First-principles data

Crystal	Space group	Method	Electron effective mass [electron masses]
Al2 Mg1 O6 Ti1	R3	DFT-r2SCAN	7.20
Sn1 Te4 U1	Cmc2_1	r²SCAN+rVV10	4.50
LiPuSbS4	Imma	r²SCAN+rVV10	13.00
Br6 Sr1 Tl1 U1	P-31c	r²SCAN+U	2.70
RbYHg2F8	C2/m	DFT-r2SCAN	0.64
F8 K1 Pd2 Zn1	P-1	DFT-r2SCAN	5.10
Fe2 K3 O4	Fdd2	r²SCAN+U	1.10
FeAt2	Ibam	r²SCAN+rVV10	5.60
Ga2 Sn1 Te1	I-42d	r²SCAN+rVV10	0.04
C9H4MnN2O4	P2_1/c	r²SCAN+rVV10	9.80
Ir5 Sb5 Ta4	I-4	DFT-r2SCAN	0.64
Ca2 K3 Te6 U1	C2/m	r²SCAN+rVV10	4.30